First-principles data

Within r2SCAN, P_{N} in wurtzite AlN (global-minimum configuration found for each charge state) (remark: not checked against measurements) is found to have a relaxation volume (charge 0) of 15.4 Å³, a slope of the formation energy with tensile biaxial strain in the (001) plane (charge 0) of -303 meV/% and a slope of the formation energy with tensile strain under uniaxial stress along [100] (charge 0) of -108 meV/%.
Within HSEsol, a nearest-neighbor Si_{In}–V_{Ga} pair in CuAu-I ordered In0.5Ga0.5As (space group P-4m2, No. 115) (chemically ordered alloy, most stable configuration at every charge state) (remark: not checked against measurements) is found to have a relaxation volume (charge -2, Fermi level at the valence band top) of -30.8 Å³, a relaxation volume (charge -2, Fermi level at the conduction band bottom) of -61.4 Å³, a slope of the formation energy with tensile biaxial strain in the (001) plane (charge -2, Fermi level at the valence band top) of 173 meV/%, a slope of the formation energy with tensile strain under uniaxial stress along [100] of the tetragonal cell (charge -2, Fermi level at the valence band top, minimum over orientations) of 84 meV/% and a slope of the formation energy with tensile strain under uniaxial stress along [100] of the tetragonal cell (charge -2, Fermi level at the valence band top, maximum over orientations) of 86 meV/%.
Off-center S on Al's site in CuAl2 (space group I4/mcm) was studied in r2SCAN, where its relaxation volume (192-site supercell) equals 7.0 Å³, its distance from the defect atom to the nearest Al atom equals 2.37 Å and its displacement of the S defect atom from the center of its site equals 1.12 Å.
Within HSE06, Pt_{i} in corundum (Al2O3) (global-minimum configuration found for each charge state) (remark: not checked against measurements) is found to have a relaxation volume (charge +2, Fermi level at the valence band top) of 20.8 Å³, a relaxation volume (charge +2, Fermi level at the conduction band bottom) of 37.2 Å³, a slope of the formation energy with tensile biaxial strain in the (001) plane (charge +2, Fermi level at the valence band top) of -242 meV/%, a slope of the formation energy with tensile strain under uniaxial stress along [100] (charge +2, Fermi level at the valence band top, minimum over orientations) of -144 meV/% and a slope of the formation energy with tensile strain under uniaxial stress along [100] (charge +2, Fermi level at the valence band top, maximum over orientations) of -43 meV/%.
Within r2SCAN, Al vacancy in ScAl (space group Pm-3m) is found to have a relaxation volume (216-site supercell) of -3.4 Å³ and a distance from the vacant site to the nearest Sc atom of 2.80 Å.
Within HSEsol, a nearest-neighbor V_{O}–V_{Zn} pair in InGaZnO4 (space group P2/m, No. 10) (cations ordered, energetically most favourable configuration at each charge) (remark: not checked against measurements) is found to have a relaxation volume (charge +2, Fermi level at the valence band top) of 2.7 Å³, a relaxation volume (charge +2, Fermi level at the conduction band bottom) of 10.0 Å³, a slope of the formation energy with tensile biaxial strain in the (001) plane (charge +2, Fermi level at the valence band top) of -39 meV/% and a slope of the formation energy with tensile strain under uniaxial stress along [100] (charge +2, Fermi level at the valence band top) of -80 meV/%.
Zn on Si's site next to interstitial O in diamond cubic Si (space group Fd-3m) (in its lowest form at each charge) was studied in r2SCAN (remark: the pair may not be bound), where its relaxation volume (charge -2, Fermi level at the valence band top) equals 11.8 Å³, its relaxation volume (charge -2, Fermi level at the conduction band bottom) equals 17.4 Å³, its slope of the formation energy with tensile biaxial strain in the (001) plane (charge -2, Fermi level at the valence band top, minimum over orientations) equals -93 meV/%, its slope of the formation energy with tensile biaxial strain in the (001) plane (charge -2, Fermi level at the valence band top, maximum over orientations) equals -84 meV/%, its slope of the formation energy with tensile strain under uniaxial stress along [110] (charge -2, Fermi level at the valence band top, minimum over orientations) equals -93 meV/% and its slope of the formation energy with tensile strain under uniaxial stress along [110] (charge -2, Fermi level at the valence band top, maximum over orientations) equals 6 meV/%.
Ru_{i} in wurtzite GaN (ground-state configuration along the migration path) was studied in PBEsol (remark: not checked against measurements), where its relaxation volume (charge +2, Fermi level at the valence band top) equals 13.9 Å³ and its relaxation volume (charge +2, Fermi level at the conduction band bottom) equals 25.1 Å³.
A nearest-neighbor F_{O}–Li_{Ga} pair in β-Ga2O3 (global-minimum configuration found for each charge state) was studied in r2SCAN (remark: not checked against measurements), where its relaxation volume (charge 0) equals 1.2 Å³.
Within RPBE, Cd_{Ir} in fcc Ir (space group Fm-3m, No. 225) (remark: the same calculation in PBEsol missed its lab check) is found to have a relaxation volume of 4.4 Å³, a slope of the formation energy with tensile biaxial strain in the (111) plane of -138 meV/% and a slope of the formation energy with tensile strain under uniaxial stress along [100] of -41 meV/%.
O_{i} in HfO2 (space group Pca2_1, No. 29) (global-minimum configuration found for each charge state) was studied in HSE06 (remark: not checked against measurements), where its relaxation volume (charge 0) equals 6.7 Å³, its slope of the formation energy with tensile biaxial strain in the (001) plane (charge 0) equals -46 meV/% and its slope of the formation energy with tensile strain under uniaxial stress along [100] (charge 0) equals -21 meV/%.
Interstitial As in C (space group Fd-3m) (in the lowest form on its migration path) was studied in PBEsol (remark: the same calculation in r2SCAN missed its lab check), where its relaxation volume (charge +1, Fermi level at the valence band top) equals 21.0 Å³ and its relaxation volume (charge +1, Fermi level at the conduction band bottom) equals 21.8 Å³.
C_{O} in MgO (space group Fm-3m, No. 225) (global-minimum configuration found for each charge state) was studied in HSE06 (remark: not checked against measurements), where its relaxation volume (charge -2, Fermi level at the valence band top) equals 15.9 Å³, its relaxation volume (charge -2, Fermi level at the conduction band bottom) equals -4.8 Å³, its slope of the formation energy with tensile biaxial strain in the (001) plane (charge -2, Fermi level at the valence band top) equals -225 meV/% and its slope of the formation energy with tensile strain under uniaxial stress along [110] (charge -2, Fermi level at the valence band top) equals -108 meV/%.
Within r2SCAN, a nearest-neighbor Al_{Si}–O_{i} pair in β-Si3N4 (global-minimum configuration found for each charge state) (remark: not checked against measurements) is found to have a relaxation volume (charge 0) of 7.0 Å³.
A nearest-neighbor Si_{Zr}–V_{Zr} pair in monoclinic ZrO2 (ground-state configuration along the migration path) was studied in PBEsol (remark: a rival form or path lies close; not checked against measurements), where its relaxation volume (charge -4, Fermi level at the valence band top) equals 15.3 Å³ and its relaxation volume (charge -4, Fermi level at the conduction band bottom) equals 11.4 Å³.
Within r2SCAN, Zr_{Mo} in bcc Mo (remark: the same calculation in PBEsol missed its lab check) is found to have a relaxation volume of 4.8 Å³, a slope of the formation energy with tensile biaxial strain in the (110) plane of -91 meV/% and a slope of the formation energy with tensile strain under uniaxial stress along [100] of -41 meV/%.
Interstitial F in TiAl (space group P4/mmm) (most stable site, F next to 1 Al and 4 Ti) was studied in r2SCAN (remark: run without spin, though r2SCAN would give the crystal moments; rough, from a coarse k-mesh), where its relaxation volume equals 9.2 Å³.
Mo_{Si} in 3C-SiC (space group F-43m, No. 216) (global-minimum configuration found for each charge state) was studied in r2SCAN (remark: not checked against measurements), where its relaxation volume (charge +1, Fermi level at the valence band top) equals 6.2 Å³, its relaxation volume (charge +1, Fermi level at the conduction band bottom) equals 5.7 Å³, its slope of the formation energy with tensile biaxial strain in the (001) plane (charge +1, Fermi level at the valence band top, minimum over orientations) equals -135 meV/%, its slope of the formation energy with tensile biaxial strain in the (001) plane (charge +1, Fermi level at the valence band top, maximum over orientations) equals -86 meV/%, its slope of the formation energy with tensile strain under uniaxial stress along [110] (charge +1, Fermi level at the valence band top, minimum over orientations) equals -71 meV/% and its slope of the formation energy with tensile strain under uniaxial stress along [110] (charge +1, Fermi level at the valence band top, maximum over orientations) equals -46 meV/%.
Within PBEsol, Pt_{Ta} in theta-TaN (space group P-6m2, No. 187) (remark: not checked against measurements) is found to have a relaxation volume of 1.9 Å³, a slope of the formation energy with tensile biaxial strain in the (001) plane of -115 meV/% and a slope of the formation energy with tensile strain under uniaxial stress along [100] of -40 meV/%.
Within r2SCAN, S_{Si} in zinc blende Si0.5Ge0.5 (chemically ordered alloy, most stable configuration at every charge state) (remark: not checked against measurements) is found to have a relaxation volume (charge 0) of 4.7 Å³, a slope of the formation energy with tensile biaxial strain in the (001) plane (charge 0) of -32 meV/% and a slope of the formation energy with tensile strain under uniaxial stress along [110] (charge 0) of -15 meV/%.
Within r2SCAN, Zr_{i} in hexagonal La2O3 (space group P-3m1, No. 164) (ground-state configuration along the migration path) (remark: not checked against measurements) is found to have a relaxation volume (charge +4, Fermi level at the valence band top) of 40.7 Å³ and a relaxation volume (charge +4, Fermi level at the conduction band bottom) of 41.9 Å³.
H_{i} in CoSi2 (space group Fm-3m, No. 225) was studied in r2SCAN, where its relaxation volume (192-site supercell) equals 2.4 Å³, its distance from the defect atom to the nearest Co atom equals 1.45 Å and its Bader charge of the H defect atom equals -0.30 e.
He diffusing interstitially in Rh (space group Fm-3m, No. 225) (at the top of the highest barrier on the 3D diffusion pathway, 4 Rh neighboring He) was studied in r2SCAN (remark: rough, from a coarse k-mesh), where its relaxation volume equals 8.6 Å³.
Within DD-r2SCAN, Ni_{Y} in cubic Y2O3 (space group Ia-3, No. 206) (global-minimum configuration found for each charge state) (remark: not checked against measurements) is found to have a relaxation volume (charge -1, Fermi level at the valence band top) of -7.2 Å³ and a relaxation volume (charge -1, Fermi level at the conduction band bottom) of -11.9 Å³.
Sb on Si's site in MnP-type NiSi (space group Pnma) was studied in r2SCAN (remark: not checked against measurements), where its relaxation volume equals 10.5 Å³, its slope of the formation energy with tensile biaxial strain in the (001) plane equals -158 meV/% and its slope of the formation energy with tensile strain under uniaxial stress along [100] equals -39 meV/%.
P on Ni's site in Ni2Si (space group Pnma) (the 4c Ni site whose nearest neighbor is Si at 2.32 Å) was studied in r2SCAN, where its relaxation volume (192-site supercell) equals 4.0 Å³, its distance from the defect atom to the nearest Ni atom equals 2.21 Å, its displacement of the P defect atom from the center of its site equals 0.35 Å and its Bader charge of the P defect atom equals -0.57 e.
Within r2SCAN, off-center F on W's site in W (space group Im-3m) is found to have a relaxation volume (216-site supercell) of -1.8 Å³, a distance from the defect atom to the nearest W atom of 2.19 Å, a displacement of the F defect atom from the center of its site of 1.05 Å and a Bader charge of the F defect atom of -0.79 e.
Within r2SCAN, a nearest-neighbor V_{Be}–H_{i} pair in α-BeO (global-minimum configuration found for each charge state) (remark: not checked against measurements) is found to have a relaxation volume (charge +1, Fermi level at the valence band top) of 3.0 Å³, a relaxation volume (charge +1, Fermi level at the conduction band bottom) of 10.9 Å³, a slope of the formation energy with tensile biaxial strain in the (001) plane (charge +1, Fermi level at the valence band top) of -12 meV/%, a slope of the formation energy with tensile strain under uniaxial stress along [100] (charge +1, Fermi level at the valence band top, minimum over orientations) of -14 meV/% and a slope of the formation energy with tensile strain under uniaxial stress along [100] (charge +1, Fermi level at the valence band top, maximum over orientations) of 14 meV/%.
Within HSE06, Ga_{Si} in low quartz (SiO2) (global-minimum configuration found for each charge state) (remark: not checked against measurements) is found to have a relaxation volume (charge +1, Fermi level at the valence band top) of 7.7 Å³ and a relaxation volume (charge +1, Fermi level at the conduction band bottom) of 24.5 Å³.
Interstitial F in HfSiO4 (space group I41/amd) (in the lowest form on its migration path) was studied in HSE06 (remark: a rival form or path lies close; not checked against measurements), where its relaxation volume (charge +1, Fermi level at the valence band top) equals 9.1 Å³ and its relaxation volume (charge +1, Fermi level at the conduction band bottom) equals 13.1 Å³.
Rh_{Ru} in RuAl (space group Pm-3m, No. 221) was studied in r2SCAN, where its relaxation volume (216-site supercell) equals -0.3 Å³, its distance from the defect atom to the nearest Al atom equals 2.59 Å and its Bader charge of the Rh defect atom equals -2.01 e.
Within r2SCAN (VASP), Hf on Ag's site at the intrinsic stacking fault on (111) in Ag (space group Fm-3m) is found to have a relaxation volume (far from the fault) of 3.1 Å³.